{"formula": "Sr3Ni2Al7", "sg": "R-3m", "xc": "DFT-r2SCAN", "C11 [GPa]": 115, "C12 [GPa]": 29.3, "C13 [GPa]": 42.2, "C33 [GPa]": 123, "C44 [GPa]": 46.5, "C14 [GPa]": -2.3}
{"formula": "Pt3Ge2Si2", "sg": "C2/m", "xc": "DFT-r2SCAN", "C11 [GPa]": 214, "C12 [GPa]": 116, "C13 [GPa]": 124, "C22 [GPa]": 217, "C23 [GPa]": 129, "C33 [GPa]": 254}